DFT results

O$_{5}$SiZn$_{3}$ in P2$_{1}$
functional: r2SCAN
calculated density: 4.58 g/cm3
energy above the lowest-energy combination of other phases: 25 meV per atom
energy of cohesion: 4.69 eV atom⁻¹

InAsSe3 in Pnma
functional: r2SCAN+rVV10
calculated density: 5.28 g/cm3
energy above the lowest-energy combination of other phases: 55 meV per atom
energy of cohesion: 3.11 eV atom⁻¹

CuIn$_{2}$PS$_{2}$ in I$\bar{4}$m2
functional: r2SCAN
calculated density: 4.73 g/cm3
energy above the lowest-energy combination of other phases: 16 meV per atom
energy of cohesion: 3.53 eV atom⁻¹

BiInPb$_{2}$ in I4/mmm
functional: r2SCAN
calculated density: 10.01 g/cm3
energy above the lowest-energy combination of other phases: 80 meV per atom
energy of cohesion: 2.54 eV atom⁻¹
DOS at the Fermi level: 0.41 per eV per atom

CHf$_{2}$ in R$\bar{3}$m
functional: r2SCAN
calculated density: 12.51 g/cm3
energy above the lowest-energy combination of other phases: 37 meV per atom
energy of cohesion: 7.57 eV atom⁻¹
DOS at the Fermi level: 0.65 per eV per atom

GaLiMo$_{4}$O$_{8}$ in F$\bar{4}$3m
functional: r2SCAN
calculated density: 6.42 g/cm3
energy of cohesion: 5.45 eV atom⁻¹

W2Si3As3SeS3 in P-6
functional: r2SCAN+D4
calculated density: 5.45 g/cm3
energy above the lowest-energy combination of other phases: 32 meV per atom

Be$_{3}$Sb$_{2}$SiTe$_{2}$ in P$\bar{4}$m2
functional: r2SCAN+rVV10
calculated density: 4.91 g/cm3
energy above the lowest-energy combination of other phases: 33 meV per atom
energy of cohesion: 3.58 eV atom⁻¹

AlH$_{12}$IrY$_{2}$ in R3m
functional: r2SCANh
calculated density: 4.32 g/cm3
energy above the lowest-energy combination of other phases: 44 meV per atom

Cs$_{2}$SnTe$_{4}$Zn in C2/c
functional: r2SCAN+rVV10
calculated density: 4.89 g/cm3
energy above the lowest-energy combination of other phases: -8 meV per atom
energy of cohesion: 2.89 eV atom⁻¹

AmCuO$_{2}$ in P6$_{3}$/mmc
functional: r2SCAN+U
calculated density: 8.35 g/cm3
energy above the lowest-energy combination of other phases: 132 meV per atom

HfO$_{6}$SnTi in P4$_{2}$nm
functional: r2SCAN
calculated density: 6.96 g/cm3
energy above the lowest-energy combination of other phases: 53 meV per atom
energy of cohesion: 6.42 eV atom⁻¹

Ag$_{4}$CdSn in Amm2
functional: PBEsol
calculated density: 10.06 g/cm3
energy above the lowest-energy combination of other phases: 10 meV per atom
DOS at the Fermi level: 0.29 per eV per atom

GaGeSe in R$\bar{3}$m
functional: r2SCAN+D4
calculated density: 5.08 g/cm3

BiSb$_{3}$Te$_{6}$ in R$\bar{3}$m
functional: r2SCAN+rVV10
calculated density: 6.66 g/cm3
energy above the lowest-energy combination of other phases: -4 meV per atom
energy of cohesion: 2.76 eV atom⁻¹

AuCd-type IrMo
functional: r2SCAN
calculated density: 16.24 g/cm3
energy above the lowest-energy combination of other phases: -69 meV per atom
energy of cohesion: 6.72 eV atom⁻¹
DOS at the Fermi level: 0.65 per eV per atom

PtGeIr2S4 in Cc
functional: r2SCAN
calculated density: 9.78 g/cm3
energy above the lowest-energy combination of other phases: 86 meV per atom
energy of cohesion: 4.94 eV atom⁻¹

CsCu$_{3}$Se$_{2}$ in C2/m
functional: r2SCAN+rVV10
calculated density: 6.31 g/cm3
energy above the lowest-energy combination of other phases: 30 meV per atom
energy of cohesion: 3.62 eV atom⁻¹

ordered Rb$_{0.25}$K$_{0.75}$Si$_{2}$ in P6/mmm
functional: r2SCAN
calculated density: 2.31 g/cm3
energy above the lowest-energy combination of other phases: 124 meV per atom
energy of cohesion: 3.35 eV atom⁻¹
DOS at the Fermi level: 0.41 per eV per atom

ordered VI$_{2.5}$Br$_{0.5}$ in Pmmn
functional: r2SCAN+rVV10
calculated density: 4.97 g/cm3
energy above the lowest-energy combination of other phases: 21 meV per atom
energy of cohesion: 3.08 eV atom⁻¹

Hg$_{4}$Nb$_{3}$O$_{10}$Sr$_{2}$ in Cmmm
functional: r2SCAN+rVV10
calculated density: 7.63 g/cm3
energy above the lowest-energy combination of other phases: 56 meV per atom
energy of cohesion: 5.34 eV atom⁻¹
DOS at the Fermi level: 0.08 per eV per atom

Al$_{5}$Ca$_{4}$FeH$_{2}$O$_{26}$Si$_{6}$ in Pm
functional: r2SCAN+U
calculated density: 3.41 g/cm3
energy above the lowest-energy combination of other phases: 2 meV per atom

InTa3Se2 in P4/mmm
functional: PBEsol
calculated density: 11.56 g/cm3
energy above the lowest-energy combination of other phases: 74 meV per atom
DOS at the Fermi level: 0.58 per eV per atom

MgTe$_{9}$ in C2
functional: r2SCAN
calculated density: 5.60 g/cm3
energy above the lowest-energy combination of other phases: 41 meV per atom
energy of cohesion: 2.39 eV atom⁻¹

B$_{4}$F$_{25}$Mg$_{2}$Sb$_{3}$ in P3
functional: r2SCAN+rVV10
calculated density: 3.64 g/cm3
energy above the lowest-energy combination of other phases: 16 meV per atom
energy of cohesion: 4.76 eV atom⁻¹

Cs4PbFeO6 in Amm2
functional: r2SCAN+U
calculated density: 5.88 g/cm3
energy above the lowest-energy combination of other phases: 60 meV per atom

zinc-blende Ge$_{0.5}$Si$_{0.5}$
functional: r2SCAN
calculated density: 3.92 g/cm3
energy above the lowest-energy combination of other phases: 13 meV per atom
energy of cohesion: 4.26 eV atom⁻¹

AlCrMgO$_{4}$ spinel in Imma
functional: r2SCAN+U
calculated density: 4.00 g/cm3
energy above the lowest-energy combination of other phases: 2 meV per atom

orthorhombic K₄Cu₃O₅B in Pmmn, #59
functional: r2SCAN+U
calculated density: 3.08 g/cm3
energy above the lowest-energy combination of other phases: 46 meV per atom

Zr5Al3C7 in P3m1
functional: r2SCAN
calculated density: 5.51 g/cm3
energy above the lowest-energy combination of other phases: 22 meV per atom
energy of cohesion: 6.92 eV atom⁻¹
DOS at the Fermi level: 0.07 per eV per atom

α-Be$_{17}$Ti$_{2}$
functional: r2SCAN
calculated density: 2.48 g/cm3
energy above the lowest-energy combination of other phases: -36 meV per atom
energy of cohesion: 4.10 eV atom⁻¹
DOS at the Fermi level: 0.19 per eV per atom
lab value: density = 2.46 g/cm³ (rhombohedral, X-ray density)

Ga$_{4}$N$_{4}$OZn in P6$_{3}$mc
functional: r2SCAN
calculated density: 6.00 g/cm3
energy above the lowest-energy combination of other phases: 5 meV per atom
energy of cohesion: 4.30 eV atom⁻¹